GeBiGaS4 [I-4m2] was studied in PET-MAD-S 1.6 (machine-learned potential) (remark: without LO-TO splitting), where its top zone-centre optical mode equals 259 cm-1.
Within DFT (PBE), the ytterbium rhenium manganese antimonide YbReMnSb2 [No. 156] (-0.75% uniaxial strain along [0001]) (remark: 4f moments left out) is found to have a density of states within about 0.2 eV of the Fermi energy of 0.514 states/eV per atom, a spin polarization near E_F of 47.48 %, a highest spin magnetic moment among all atomic sites of 2.648 Bohr magnetons, a strain energy E_s of 0.269 meV per atom and an axial stress under uniaxial loading (tensile positive) of -0.309 GPa.